DFT results

Within r²SCAN, the 36 In atoms in amorphous InGaO_x (In/Ga = 1/1) (quenched, defect-free, sample ID 7) (remark: not checked against measurements; a learned potential made the glass) is found to have an initial-state In 1s core-electron binding energy (CEBE) relative to the mean of all In atoms, averaged across the 16 with bonds to 5 O of 0.08 eV and an initial-state In 1s core-electron binding energy (CEBE) relative to the mean of all In atoms, averaged across the 19 with bonds to 6 O of -0.11 eV.